Calculations on wurtzite AlN co-doped with In (12.5% of cation sites) and La (12.5% of cation sites) (fully relaxed, one Al36In6La6N48 SQS, lowest unconstrained polarization switching pathway found for 48 f.u.) with DFT-LDA (remark: not checked against measurements) yield an activation barrier for ferroelectric switching of 54.9 meV per formula unit. Calculations on polar orthorhombic (Pca21) Hf0.5Zr0.5O2 with Sr on 3.12% of the cation sites and compensating vacancies on 1.56% of the O sites ((111) film under +1% biaxial strain, one quasirandom Zr16Hf15SrO63 supercell, lowest of the unconstrained polarization-reversal paths found, 32 f.u. reversed) with r2SCAN meta-GGA (remark: not checked against measurements) yield an activation barrier for ferroelectric switching of 33.8 meV per formula unit. Calculations on Ti-substituted Pca2₁ ZrO2, 12.5% of cation sites (film orientation (111), biaxial strain 0%, one Zr28Ti4O64 SQS, switching path: uniform, via Pbcm, oxygen through the cation planes) with DFT-LDA (remark: not checked against measurements) yield an activation barrier for ferroelectric switching of 102.9 meV per formula unit, an energy of the switched state referenced to the as-built state, dopants staying on the same sites of 0.0 meV per formula unit and a ½ΔP on switching, c-axis component of 67.2 μC/cm². With r2SCAN+rVV10, we obtain for polar orthorhombic (Pca21) Hf0.5Zr0.5O2 with Zn on 3.12% of the cation sites and compensating vacancies on 1.56% of the O sites ((111) film at 0% biaxial strain, one quasi-random Zr16Hf15ZnO63 cell, uniform polarization reversal with the polar and spacer layers swapping roles) (remark: not checked against measurements) an activation barrier for ferroelectric switching of 55.9 meV per formula unit, an energy of the switched state referenced to the as-built state, dopants staying on the same sites of 17.4 meV per formula unit, a ½ΔP on switching, c-axis component of 50.3 μC/cm² and a P_s along the film normal of 29.3 μC/cm². Calculations on wurtzite AlN with O on 6.25% of the anion sites and compensating vacancies on 2.08% of the cation sites ((0001) film at +2% biaxial strain, Al47N45O3 cell, uniform polarization reversal through the layered hexagonal structure) with HSE06 on r2SCAN+rVV10 geometries (remark: not checked against measurements) yield an activation barrier for ferroelectric switching of 260.3 meV per formula unit. Calculations on Y-substituted wurtzite AlN (33.3% cation-site substitution) ((0001) film, +1% biaxial strain, Al32Y16N48 SQS cell, homogeneous polarization switching via the h-BN-like structure) with HSE06 on r2SCAN+rVV10 geometries (remark: not checked against measurements) yield an activation barrier for ferroelectric switching of 274.5 meV per formula unit. With r2SCAN+rVV10, we obtain for hexagonal wurtzite Al0.75Sc0.25N with 2.08% anion-site As doping (fully relaxed, one Al36Sc12N47As SQS, lowest unconstrained polarization switching pathway found for 48 f.u.) (remark: not checked against measurements) an activation barrier for ferroelectric switching of 67.9 meV per formula unit. With DFT-LDA, we obtain for wurtzite AlN co-doped with Mg (8.33% of cation sites) and V (4.17% of cation sites) (fully relaxed, one Al42Mg4V2N48 SQS, lowest unconstrained polarization switching pathway found for 48 f.u.) (remark: not checked against measurements) an activation barrier for ferroelectric switching of 84.9 meV per formula unit. With DFT (PBEsol), we obtain for ZrO2:(Y,H) in the polar Pca2₁ phase, 3.12% cation-site Y and 1.56% anion-site H (mechanically free, single SQS configuration Zr31YO63H, uniform polarization flip, spacer layers turn polar and polar layers turn into spacers) (remark: not checked against measurements) an activation barrier for ferroelectric switching of 44.0 meV per formula unit, an energy of the switched state referenced to the as-built state, dopants staying on the same sites of 10.4 meV per formula unit and a ½ΔP on switching, c-axis component of 52.8 μC/cm². Calculations on zirconium-doped wurtzite Al0.75Sc0.25N (6.25% of the cation sites) with 2.08% compensating cation vacancies ((0001) film, -2% biaxial strain, Al32Sc12Zr3N48 SQS cell, homogeneous polarization switching via the h-BN-like structure) with r2SCAN meta-GGA (remark: not checked against measurements) yield an activation barrier for ferroelectric switching of 329.6 meV per formula unit, an energy of the switched state referenced to the as-built state, dopants staying on the same sites of 9.2 meV per formula unit and a ½ΔP on switching, c-axis component of 115.3 μC/cm². Calculations on Sc- and V-codoped o-ZrO2 (Pca2₁), Sc at 9.38% and V at 9.38% of the cation sublattice (0 GPa, one Zr26Sc3V3O64 quasirandom supercell, spatially uniform +P to −P switching, tetragonal pathway) with r2SCAN+rVV10 (remark: not checked against measurements) yield an activation barrier for ferroelectric switching of 20.1 meV per formula unit, an energy of the switched state referenced to the as-built state, dopants staying on the same sites of 0.6 meV per formula unit and a ½ΔP on switching, c-axis component of 42.8 μC/cm². Calculations on Ce-substituted Pca2₁ ZrO2, 12.5% of cation sites (film orientation (001), biaxial strain 0%, one Zr28Ce4O64 SQS, switching path: uniform, via Pbcm, oxygen through the cation planes) with r2SCAN+rVV10 (remark: not checked against measurements) yield an activation barrier for ferroelectric switching of 131.9 meV per formula unit, an energy of the switched state referenced to the as-built state, dopants staying on the same sites of -0.2 meV per formula unit and a ½ΔP on switching, c-axis component of 70.9 μC/cm². With HSE06 on r2SCAN+rVV10 geometries, we obtain for wurtzite AlN co-doped with Mg (6.25% of cation sites) and Mo (2.08% of cation sites) (0 GPa, one Al44Mg3MoN48 quasirandom supercell, spatially uniform +P to −P switching through P6_3/mmc) (remark: not checked against measurements) an activation barrier for ferroelectric switching of 178.5 meV per formula unit. With r2SCAN meta-GGA, we obtain for hafnium-doped wurtzite AlN (6.25% of the cation sites) with 2.08% compensating cation vacancies ((0001) film under +1% biaxial strain, one quasirandom Al44Hf3N48 supercell, lowest of the unconstrained polarization-reversal paths found, 48 f.u. reversed) (remark: not checked against measurements) an activation barrier for ferroelectric switching of 74.1 meV per formula unit. With r2SCAN meta-GGA, we obtain for zirconium-doped wurtzite ZnO (2.08% of the cation sites) with 2.08% compensating cation vacancies (fully relaxed, one Zn46ZrO48 SQS, lowest unconstrained polarization switching pathway found for 48 f.u.) (remark: not checked against measurements) an activation barrier for ferroelectric switching of 50.1 meV per formula unit. Calculations on polar orthorhombic (Pca21) ZrO2 with Eu on 6.25% of the cation sites and compensating vacancies on 1.56% of the O sites (stress-free, one quasi-random Zr30Eu2O63 cell, uniform polarization reversal with oxygen crossing the cation planes, through Pbcm) with DFT (PBEsol) (remark: not checked against measurements) yield an activation barrier for ferroelectric switching of 146.9 meV per formula unit, an energy of the switched state referenced to the as-built state, dopants staying on the same sites of 16.0 meV per formula unit and a ½ΔP on switching, c-axis component of 67.5 μC/cm². With DFT (PBEsol), we obtain for polar orthorhombic (Pca21) Hf0.5Zr0.5O2 with C on 1.56% of the anion sites and compensating vacancies on 1.56% of the O sites (stress-free, one quasi-random Hf16Zr16CO62 cell, uniform polarization reversal with oxygen crossing the cation planes, through Pbcm) (remark: not checked against measurements) an activation barrier for ferroelectric switching of 172.9 meV per formula unit, an energy of the switched state referenced to the as-built state, dopants staying on the same sites of -3.1 meV per formula unit and a ½ΔP on switching, c-axis component of 73.7 μC/cm². With r2SCAN+rVV10, we obtain for wurtzite AlN co-doped with Zn (16.7% of cation sites) and Hf (16.7% of cation sites) ((0001) film, +3% biaxial strain, Al32Zn8Hf8N48 SQS cell, homogeneous polarization switching via the h-BN-like structure) (remark: not checked against measurements) an activation barrier for ferroelectric switching of 147.6 meV per formula unit, an energy of the switched state referenced to the as-built state, dopants staying on the same sites of -6.9 meV per formula unit and a ½ΔP on switching, c-axis component of 102.6 μC/cm². Calculations on polar orthorhombic (Pca21) HfO2 with Ba on 6.25% of the cation sites and Nb on 12.5% of the cation sites (stress-free, one quasi-random Hf26Nb4Ba2O64 cell, uniform polarization reversal with the polar and spacer layers swapping roles) with DFT (PBEsol) (remark: not checked against measurements) yield an activation barrier for ferroelectric switching of 53.3 meV per formula unit, an energy of the switched state referenced to the as-built state, dopants staying on the same sites of -5.9 meV per formula unit and a ½ΔP on switching, c-axis component of 49.7 μC/cm². Calculations on polar orthorhombic (Pca21) HfO2 with Be on 3.12% of the cation sites and compensating vacancies on 1.56% of the O sites ((001) film, -2% biaxial strain, Hf31BeO63 SQS cell, homogeneous polarization switching with polar and spacer layers interchanged) with HSE06 on r2SCAN+rVV10 geometries (remark: not checked against measurements) yield an activation barrier for ferroelectric switching of 56.9 meV per formula unit. With r2SCAN+rVV10, we obtain for Ce-substituted Pca2₁ Hf0.5Zr0.5O2, 12.5% of cation sites ((001) film under -2% biaxial strain, one quasirandom Hf14Zr14Ce4O64 supercell, lowest of the unconstrained polarization-reversal paths found, 32 f.u. reversed) (remark: not checked against measurements) an activation barrier for ferroelectric switching of 33.2 meV per formula unit. Calculations on Hf0.5Zr0.5O2, polar orthorhombic phase (Pca21) ((011) layer under equibiaxial strain of +3%, one Hf16Zr16O64 special quasi-random cell, domain-wall-free polarization reversal through the tetragonal phase) with r2SCAN+rVV10 (remark: not checked against measurements; the tetragonal structure is distorted) yield an activation barrier for ferroelectric switching of 46.7 meV per formula unit, a ½ΔP on switching, c-axis component of 43.7 μC/cm² and a P_s along the film normal of 30.0 μC/cm². Calculations on polar orthorhombic (Pca21) HfO2 with Y on 6.25% of the cation sites and compensating vacancies on 1.56% of the O sites ((111) film, 0% biaxial strain, Hf30Y2O63 SQS cell, homogeneous polarization switching with polar and spacer layers interchanged) with r2SCAN meta-GGA (remark: not checked against measurements) yield an activation barrier for ferroelectric switching of 64.8 meV per formula unit, an energy of the switched state referenced to the as-built state, dopants staying on the same sites of 15.9 meV per formula unit and a ½ΔP on switching, c-axis component of 47.1 μC/cm². With DFT (PBEsol), we obtain for Si- and Ti-codoped o-HfO2 (Pca2₁), Si at 6.25% and Ti at 6.25% of the cation sublattice (0 GPa, one Hf28Si2Ti2O64 quasirandom supercell, spatially uniform +P to −P switching, tetragonal pathway) (remark: not checked against measurements; the polar phase is strongly distorted; the tetragonal structure is distorted) an activation barrier for ferroelectric switching of 26.8 meV per formula unit, an energy of the switched state referenced to the as-built state, dopants staying on the same sites of 14.5 meV per formula unit and a ½ΔP on switching, c-axis component of 35.2 μC/cm².